crystal; space group; functional; atomic volume [Å3/atom]
tetragonal AcIrSbO; P4/nmm; DFT (r2SCAN); 21.4